First-principles data

When C18H26 in #2 is calculated with r2SCAN+rVV10, the n(C 2p) per atom summed over filled states is 3.2, the VBM-referenced center of mass of the occupied C 2p partial DOS is -5.51 eV, the n(H 1s) per atom summed over filled states is 0.7 and the VBM-referenced center of mass of the occupied H 1s partial DOS is -5.67 eV. We ran r2SCAN on TiTaGe2As2 in #99 and found that its n(Ge 4p) per atom summed over filled states is 2.8, its n(As 4s) per atom summed over filled states is 1.6, its barycentre of the filled part of the As 4s band referenced to the Fermi energy is -11.11 eV, its n(As 4p) per atom summed over filled states is 3.5 and its barycentre of the filled part of the As 4p band referenced to the Fermi energy is -3.36 eV. When Ni12GaSb3 in #123 is calculated with r2SCAN, the n(Ni 3d) per atom summed over filled states is 8.9, the barycentre of the filled part of the Ni 3d band referenced to the Fermi energy is -2.04 eV, the n(Ga 4s) per atom summed over filled states is 1.3, the barycentre of the filled part of the Ga 4s band referenced to the Fermi energy is -7.57 eV, the n(Ga 4p) per atom summed over filled states is 2.5 and the barycentre of the filled part of the Ga 4p band referenced to the Fermi energy is -4.33 eV. When Mg6Ga3Sn in #14 is calculated with r2SCAN, the n(Sn 5p) per atom summed over filled states is 3.8 and the barycentre of the filled part of the Sn 5p band referenced to the Fermi energy is -2.83 eV. When Lu5Rh3 in #193 is calculated with r2SCAN, the n(Lu 5d) per atom summed over filled states is 2.0, the barycentre of the filled part of the Lu 5d band referenced to the Fermi energy is -2.41 eV, the n(Lu 4f) per atom summed over filled states is 14, the barycentre of the filled part of the Lu 4f band referenced to the Fermi energy is -4.96 eV, the n(Rh 4d) per atom summed over filled states is 8.4 and the barycentre of the filled part of the Rh 4d band referenced to the Fermi energy is -2.69 eV. We ran r2SCAN on SrCo2SbN in #63 and found that its n(N 2p) per atom summed over filled states is 4.3 and its barycentre of the filled part of the N 2p band referenced to the Fermi energy is -4.66 eV. We ran r2SCAN on Y2RuPt3Ga4 in #115 and found that its n(Y 4d) per atom summed over filled states is 1.8, its barycentre of the filled part of the Y 4d band referenced to the Fermi energy is -2.74 eV, its n(Ru 4d) per atom summed over filled states is 7.5, its barycentre of the filled part of the Ru 4d band referenced to the Fermi energy is -1.94 eV, its n(Pt 5d) per atom summed over filled states is 9.0 and its barycentre of the filled part of the Pt 5d band referenced to the Fermi energy is -3.85 eV. We ran r2SCAN on La2PtAl3 in P63/mmc and found that its n(Al 3p) per atom summed over filled states is 2.1 and its barycentre of the filled part of the Al 3p band referenced to the Fermi energy is -2.74 eV. We ran r2SCAN on Ca3Zn8Ga in #160 and found that its n(Zn 3d) per atom summed over filled states is 10, its barycentre of the filled part of the Zn 3d band referenced to the Fermi energy is -7.54 eV, its n(Ga 4s) per atom summed over filled states is 1.8, its barycentre of the filled part of the Ga 4s band referenced to the Fermi energy is -5.79 eV, its n(Ga 4p) per atom summed over filled states is 3.2 and its barycentre of the filled part of the Ga 4p band referenced to the Fermi energy is -2.72 eV. We ran r2SCAN on SrHf4(AsO4)6 in #148 and found that its n(O 2p) per atom summed over filled states is 5.0 and its VBM-referenced center of mass of the occupied O 2p partial DOS is -1.99 eV. We ran r2SCAN on La3NiGa2 in #62 and found that its n(Ga 4s) per atom summed over filled states is 1.2, its barycentre of the filled part of the Ga 4s band referenced to the Fermi energy is -5.91 eV, its n(Ga 4p) per atom summed over filled states is 2.2 and its barycentre of the filled part of the Ga 4p band referenced to the Fermi energy is -1.27 eV. When Fe3Pd12Ag in #123 is calculated with r2SCAN, the n(Fe 3d) per atom summed over filled states is 6.3, the barycentre of the filled part of the Fe 3d band referenced to the Fermi energy is -4.06 eV, the n(Pd 4d) per atom summed over filled states is 9.3, the barycentre of the filled part of the Pd 4d band referenced to the Fermi energy is -2.81 eV, the n(Ag 4d) per atom summed over filled states is 9.8 and the barycentre of the filled part of the Ag 4d band referenced to the Fermi energy is -4.34 eV. When protactinium tetrachloride in #141 is calculated with r2SCAN+rVV10, the n(Pa 6d) per atom summed over filled states is 2.1, the n(Pa 5f) per atom summed over filled states is 1.7, the VBM-referenced center of mass of the occupied Pa 5f partial DOS is -1.52 eV, the n(Cl 3p) per atom summed over filled states is 5.2 and the VBM-referenced center of mass of the occupied Cl 3p partial DOS is -3.94 eV. When silver zinc pyrophosphate in #136 is calculated with r2SCAN, the n(O 2p) per atom summed over filled states is 5.1 and the VBM-referenced center of mass of the occupied O 2p partial DOS is -3.82 eV. When HfIrAu in I4mm is calculated with r2SCAN, the n(Hf 5d) per atom summed over filled states is 3.0, the barycentre of the filled part of the Hf 5d band referenced to the Fermi energy is -2.96 eV, the n(Ir 5d) per atom summed over filled states is 8.1, the barycentre of the filled part of the Ir 5d band referenced to the Fermi energy is -2.42 eV, the n(Au 5d) per atom summed over filled states is 9.6 and the barycentre of the filled part of the Au 5d band referenced to the Fermi energy is -4.86 eV. We ran r2SCAN+rVV10 on Tl2PaSb2Se6 in #12 and found that its n(Sb 5s) per atom summed over filled states is 1.9, its VBM-referenced center of mass of the occupied Sb 5s partial DOS is -8.97 eV, its n(Sb 5p) per atom summed over filled states is 2.3, its n(Se 4p) per atom summed over filled states is 4.5 and its VBM-referenced center of mass of the occupied Se 4p partial DOS is -3.27 eV.